crystal & functional & remark & result \\
\hline
the reaction CH3CH* → CH3* + CH* on Co(0001) & rev-vdW-DF2 & this method missed its lab check & E$_{TS}$ − E$_{IS}$, with the adsorbed reactant as initial state 0.97 eV \\
SiCl$_{2}$OH* → SiClOH* + Cl* on the Si-terminated tetragonal MoSi$_{2}$(112) surface & rev-vdW-DF2 & this method missed its lab check; the saddle has no imaginary mode on a rigid slab & E$_{TS}$ − E$_{IS}$, with the adsorbed reactant as initial state 0.18 eV \\
reaction Rh(Cp)* → Rh(cyclo[CCHCHCHCH])* + H* on Si-terminated MnP-type RhSi(011) (axes b < a < c) & rev-vdW-DF2 & this method missed its lab check; the barrier may be too low, as DFT didn't follow the whole path & E$_{TS}$ − E$_{IS}$, with the adsorbed reactant as initial state 1.66 eV \\
Mo(110)-mediated dissociation AlH(N(CH$_{3}$)$_{3}$)_ad → Al(N(CH$_{3}$)$_{3}$)_ad + H_ad & rev-vdW-DF2 & this method missed its lab check & E$_{TS}$ − E$_{IS}$, with the adsorbed reactant as initial state 0.04 eV \\
dissociation of SiHN(CH$_{3}$)$_{2}$* into SiN(CH$_{3}$)$_{2}$* and H* on the Si-terminated HfSi(210) surface (lattice parameters b < c < a) & RPBE//rev-vdW-DF2 & - & E$_{TS}$ − E$_{IS}$, with the adsorbed reactant as initial state 0.66 eV \\
the reaction CH2N* → HCN* + H* on Mo/N-terminated β-Mo2N(001) & optB88-vdW//rev-vdW-DF2 & the same calculation in rev-vdW-DF2 missed its lab check & E$_{TS}$ − E$_{IS}$, with the adsorbed reactant as initial state 0.48 eV \\
surface decomposition of Rh(CH$_{2}$CHCH$_{2}$)* to Rh* + CH$_{2}$CHCH$_{2}$* over Rh(111) & RPBE//rev-vdW-DF2 & - & E$_{TS}$ − E$_{IS}$, with the adsorbed reactant as initial state 0.82 eV \\
the reaction AlHI* → AlH* + I* on Al-terminated γ-TiAl(110) & rev-vdW-DF2 & this method missed its lab check & E$_{TS}$ − E$_{IS}$, with the adsorbed reactant as initial state 0.13 eV \\
CH$_{2}$OH(a) → HCHO(a) + H(a) on the Ru(10$\bar{1}$1) facet & rev-vdW-DF2 & this method missed its lab check & E$_{TS}$ − E$_{IS}$, with the adsorbed reactant as initial state 0.61 eV \\
SiClF$_{2}$(a) → SiF$_{2}$(a) + Cl(a) on CoSi(100)-Co/Si & RPBE//rev-vdW-DF2 & the top lies below the separated reactants or products & E$_{TS}$ − E$_{IS}$, with the adsorbed reactant as initial state 0.12 eV \\
decomposition of surface-bound CH$_{3}$C(O)CC(CH$_{3}$)O to CH$_{3}$C(C)O* and CH$_{3}$CO* on Ru/Si-terminated CsCl-type RuSi (110) & r2SCAN+rVV10//rev-vdW-DF2 & the same calculation in rev-vdW-DF2 missed its lab check & E$_{TS}$ − E$_{IS}$, with the adsorbed reactant as initial state 0.99 eV \\
the reaction Al(C2H5)2I* → Al(C2H5)2* + I* on Al-terminated θ-CuAl2(001) & rev-vdW-DF2 & this method missed its lab check; the top lies below the separated reactants or products & E$_{TS}$ − E$_{IS}$, with the adsorbed reactant as initial state 0.16 eV; energy of the activated complex relative to the reactant in the gas phase -1.41 eV \\
Al(CH$_{2}$CHCH$_{2}$)Cl(a) → Al(CH$_{2}$CHCH$_{2}$)(a) + Cl(a) on NiAl(110)-Al/Ni & rev-vdW-DF2 & this method missed its lab check & E$_{TS}$ − E$_{IS}$, with the adsorbed reactant as initial state 0.67 eV \\
reaction TiCpCl3* → Ti(cyclo[CCHCHCHCH])Cl3* + H* on Al-terminated Al3Ti(110) & r2SCAN+rVV10//rev-vdW-DF2 & the same calculation in rev-vdW-DF2 missed its lab check; may include the slab's own magnetism & E$_{TS}$ − E$_{IS}$, with the adsorbed reactant as initial state 1.03 eV; energy of the activated complex relative to the reactant in the gas phase -0.09 eV \\
the reaction Al(CH3CH(CH2)CH3)Br* → Al(CH3CH(CH2)CH3)* + Br* on Al/Sc-terminated Al3Sc(111) & optB88-vdW//rev-vdW-DF2 & the same calculation in rev-vdW-DF2 missed its lab check & E$_{TS}$ − E$_{IS}$, with the adsorbed reactant as initial state 0.11 eV \\
CH$_{4}$(a) → CH$_{3}$(a) + H(a) on the W(110) facet & optB88-vdW//rev-vdW-DF2 & the same calculation in rev-vdW-DF2 missed its lab check & E$_{TS}$ − E$_{IS}$, with the adsorbed reactant as initial state 0.78 eV; energy of the activated complex relative to the reactant in the gas phase 0.63 eV \\
HCO(a) → CH(a) + O(a) on the Ir(111) facet & r2SCAN+rVV10//rev-vdW-DF2 & the same calculation in rev-vdW-DF2 missed its lab check & E$_{TS}$ − E$_{IS}$, with the adsorbed reactant as initial state 1.48 eV \\
Ni/Si-terminated NiSi(111): SiIOC(CH$_{3}$)(CHC(CH$_{3}$)(O))* -> SiOC(CH$_{3}$)(CHC(CH$_{3}$)(O))* + I* & rev-vdW-DF2 & this method missed its lab check & E$_{TS}$ − E$_{IS}$, with the adsorbed reactant as initial state 0.41 eV \\
reaction Ta(HN(CH3)2)(N(CH3)2)2(NH2)* → Ta(N(CH3)2)2(NH2)* + HN(CH3)2* on N-terminated ε-TaN(10-11) & rev-vdW-DF2 & this method missed its lab check & E$_{TS}$ − E$_{IS}$, with the adsorbed reactant as initial state 0.45 eV \\
CH$_{3}$CH_ads → CH$_{3}$C_ads + H_ads on aluminum-terminated RuAl(100) & rev-vdW-DF2 & this method missed its lab check & E$_{TS}$ − E$_{IS}$, with the adsorbed reactant as initial state 1.44 eV \\
the reaction CH2OH* → HCHO* + H* on Al-terminated Al3Ta(110) & rev-vdW-DF2 & this method missed its lab check & E$_{TS}$ − E$_{IS}$, with the adsorbed reactant as initial state 0.59 eV \\
Rh(CH$_{3}$C(O)CC(CH$_{3}$)O)* → Rh* + CH$_{3}$C(O)CC(CH$_{3}$)O* on RhAl(110) (mixed Al/Rh termination) & RPBE//rev-vdW-DF2 & - & E$_{TS}$ − E$_{IS}$, with the adsorbed reactant as initial state 0.05 eV \\
*SiCl$_{2}$I$_{2}$ → *SiClI$_{2}$ + *Cl on C54-TiSi$_{2}$(111) (Si-terminated) & RPBE//rev-vdW-DF2 & the reactant is unbound in this method, so this means little & E$_{TS}$ − E$_{IS}$, with the adsorbed reactant as initial state 0.88 eV \\
the reaction AlClF2* → AlClF* + F* on Al/Ir-terminated IrAl(110) & r2SCAN+rVV10//rev-vdW-DF2 & the same calculation in rev-vdW-DF2 missed its lab check & E$_{TS}$ − E$_{IS}$, with the adsorbed reactant as initial state 0.84 eV; energy of the activated complex relative to the reactant in the gas phase -1.63 eV \\
CH$_{2}$CHCH(ads) → CHCHCH(ads) + H(ads) on Si-terminated PtSi(011) (axes b < a < c) & rev-vdW-DF2 & this method missed its lab check; the barrier may be too low, as DFT didn't follow the whole path & E$_{TS}$ − E$_{IS}$, with the adsorbed reactant as initial state 1.55 eV \\
SiH$_{2}$Cl$_{2}$* → SiH$_{2}$Cl* + Cl* on the Si-terminated tetragonal WSi$_{2}$(112) surface & rev-vdW-DF2 & this method missed its lab check & E$_{TS}$ − E$_{IS}$, with the adsorbed reactant as initial state 0.48 eV; energy of the activated complex relative to the reactant in the gas phase 0.10 eV \\
dissociation of adsorbed cyclo[C(CH$_{2}$CH$_{3}$)(SiH$_{2}$)CHCHCHCH] into adsorbed EtCp and SiH$_{2}$ on the Si-terminated (111) surface of CoSi$_{2}$ & optB88-vdW//rev-vdW-DF2 & the same calculation in rev-vdW-DF2 missed its lab check & E$_{TS}$ − E$_{IS}$, with the adsorbed reactant as initial state 0.44 eV \\
reaction Hf(N(CH3)2)3(NH2)* → Hf(N(CH3)2)3* + NH2* on Hf/N-terminated HfN(100) & optB88-vdW//rev-vdW-DF2 & the same calculation in rev-vdW-DF2 missed its lab check & E$_{TS}$ − E$_{IS}$, with the adsorbed reactant as initial state 1.18 eV \\
SiHI$_{3}$_ads → SiHI$_{2}$_ads + I_ads on silicon-terminated NbSi$_{2}$(10$\bar{1}$2) & r2SCAN+rVV10//rev-vdW-DF2 & the same calculation in rev-vdW-DF2 missed its lab check; an adsorbate has partly split; the barrier may be too low, as DFT didn't follow the whole path & E$_{TS}$ − E$_{IS}$, with the adsorbed reactant as initial state 0.04 eV \\
the reaction C2H5* → C2H4* + H* on N/Ti-terminated TiN(100) & r2SCAN+rVV10//rev-vdW-DF2 & the same calculation in rev-vdW-DF2 missed its lab check & E$_{TS}$ − E$_{IS}$, with the adsorbed reactant as initial state 1.35 eV \\
CH$_{3}$CH(CH$_{3}$)NCHCNC(CH$_{3}$)CH$_{3}$_ads → CH$_{3}$CH(CH$_{3}$)NCHCNC(CH$_{2}$)CH$_{3}$_ads + H_ads on silicon-terminated NiSi$_{2}$(111) & rev-vdW-DF2 & this method missed its lab check & E$_{TS}$ − E$_{IS}$, with the adsorbed reactant as initial state 0.80 eV \\
decomposition of surface-bound SiH$_{3}$OH to surface-bound SiH$_{3}$ and OH on silicon-terminated Mo$_{5}$Si$_{3}$(110) & r2SCAN+rVV10//rev-vdW-DF2 & the same calculation in rev-vdW-DF2 missed its lab check & E$_{TS}$ − E$_{IS}$, with the adsorbed reactant as initial state 1.29 eV; energy of the activated complex relative to the reactant in the gas phase -0.23 eV \\